First-principles data

compound; system; method; remark; overall barrier height excluding zero-point energy [eV]
inward diffusion of N at the Pt(111) surface; the most weakly bound atom of an adsorbed layer of 10.6 N atoms/nm² (5 per cell), with the others left on the surface, from its most stable site up to 2.15 Å deep to that 2.15 to 4.3 Å deep; BEEF-vdW on rescaled rev-vdW-DF2 geometries; not checked against measurements; 1.10